{"formula": "CdFe3O4", "sg": "R-3m", "xc": "PBEsol", "density [g/cm³]": 6.841, "mean distance to the nearest neighbour [Å]": 2.189, "lattice constant a [Å]": 6.004, "lattice constant c [Å]": 8.024, "mean distance from the Fe site to its 6 nearest neighbours [Å]": 2.189}
{"formula": "cobalt silver platinum antimonide (Co3AgPt2Sb6)", "sg": "R-3", "xc": "r2SCAN", "density [g/cm³]": 10.31, "mean distance to the nearest neighbour [Å]": 2.597, "lattice constant a [Å]": 6.979, "lattice constant c [Å]": 16.10, "mean distance from the Pt site to its 8 nearest neighbours [Å]": 2.752}
{"formula": "copper arsenide (Cu3As)", "sg": "Pm-3m", "xc": "HSE06", "density [g/cm³]": 4.550, "mean distance to the nearest neighbour [Å]": 2.297, "lattice constant a [Å]": 4.593, "mean distance from the As site to its 6 nearest neighbours [Å]": 2.297, "measured": "Cu3As (hexagonal): density = 8 g/cm³"}
{"formula": "Cu3SrGe4O12", "sg": "Im-3", "case": "+2% biaxial strain in the (001) plane", "xc": "r2SCAN", "density [g/cm³]": 6.390, "mean distance to the nearest neighbour [Å]": 1.968, "shortest distance from Sr to its first shell of neighbours [Å]": 2.591, "longest distance from Sr to its first shell of neighbours [Å]": 2.635, "strain normal to the (001) plane [%]": -1.188}
{"formula": "Ni-Pd-Au-Bi compound Ni3PdAu4Bi8", "sg": "P-3m1", "xc": "r2SCAN", "density [g/cm³]": 12.39, "mean distance to the nearest neighbour [Å]": 2.763, "lattice constant a [Å]": 8.774, "lattice constant c [Å]": 5.511, "mean distance from the Au site to its 8 nearest neighbours [Å]": 2.928}
{"formula": "AlOBr", "sg": "Pmmn", "xc": "r2SCAN+D3(BJ)", "density [g/cm³]": 4.147, "mean distance to the nearest neighbour [Å]": 2.059, "lattice constant a [Å]": 3.277, "lattice constant b [Å]": 3.605, "lattice constant c [Å]": 8.330, "mean distance from the Al site to its 4 nearest neighbours [Å]": 1.935}
{"formula": "C9H4ClN3S2", "sg": "P2_1/c", "xc": "HSE06+D3", "density [g/cm³]": 1.674, "mean distance to the nearest neighbour [Å]": 1.282, "lattice constant a [Å]": 4.619, "lattice constant b [Å]": 20.56, "lattice constant c [Å]": 10.61, "β of the conventional cell [°]": 92.44}
{"formula": "Er2SbSe", "sg": "R-3m", "xc": "PBEsol", "density [g/cm³]": 8.359, "mean distance to the nearest neighbour [Å]": 2.966, "lattice constant a [Å]": 4.221, "lattice constant c [Å]": 20.68, "mean distance from the Er site to its 6 nearest neighbours [Å]": 2.985}
{"formula": "Li10GeP2S12", "sg": "P4_2mc", "xc": "HSE06", "density [g/cm³]": 2.020, "mean distance to the nearest neighbour [Å]": 2.233, "lattice constant a [Å]": 8.763, "lattice constant c [Å]": 12.61, "mean distance from the Ge site to its 4 nearest neighbours [Å]": 2.223, "measured": "Li10GeP2S12 (tetragonal, P42/nmc): density = 2.035 g/cm³ (298 K, calculated from X-ray cell)"}
{"formula": "C14H24Sn2", "sg": "C2/m", "xc": "HSE06+D3", "density [g/cm³]": 1.640, "mean distance to the nearest neighbour [Å]": 1.145, "lattice constant a [Å]": 14.57, "lattice constant b [Å]": 10.91, "lattice constant c [Å]": 5.743, "β of the conventional cell [°]": 107.6}
{"formula": "Cs2CdZnF6", "sg": "P4/mmm", "case": "P4/mmm order with 67% unlike pairs", "xc": "HSE06", "density [g/cm³]": 5.507, "mean distance to the nearest neighbour [Å]": 2.313}
{"formula": "Cu-In-Sn-Bi compound Cu3InSn3Bi", "sg": "Pmm2", "xc": "PBEsol", "density [g/cm³]": 8.223, "mean distance to the nearest neighbour [Å]": 2.677, "lattice constant a [Å]": 4.455, "lattice constant b [Å]": 8.238, "lattice constant c [Å]": 4.790, "mean distance from the Cu site to its 6 nearest neighbours [Å]": 2.652}
{"formula": "Ti-Ni-Cu compound TiNi5Cu10", "sg": "Cmmm", "xc": "r2SCAN", "density [g/cm³]": 8.899, "mean distance to the nearest neighbour [Å]": 2.449, "lattice constant a [Å]": 7.125, "lattice constant b [Å]": 10.00, "lattice constant c [Å]": 5.115, "mean distance from the Ti site to its 12 nearest neighbours [Å]": 2.558}
{"formula": "NaClF6", "sg": "R-3m", "xc": "HSE06", "density [g/cm³]": 2.463, "mean distance to the nearest neighbour [Å]": 1.919, "lattice constant a [Å]": 5.259, "lattice constant c [Å]": 14.56, "mean distance from the Na site to its 12 nearest neighbours [Å]": 2.976}
{"formula": "Fe-Pt-Pd compound FePt3Pd3", "sg": "Cm", "xc": "PBEsol", "density [g/cm³]": 15.80, "mean distance to the nearest neighbour [Å]": 2.680, "lattice constant a [Å]": 9.084, "lattice constant b [Å]": 2.725, "lattice constant c [Å]": 8.191, "β of the conventional cell [°]": 95.57}
{"formula": "Cd2SeTe", "sg": "P4/nmm", "xc": "r2SCAN+rVV10", "density [g/cm³]": 7.060, "mean distance to the nearest neighbour [Å]": 2.822, "lattice constant a [Å]": 4.149, "lattice constant c [Å]": 11.79, "mean distance from the Cd site to its 3 nearest neighbours [Å]": 2.888}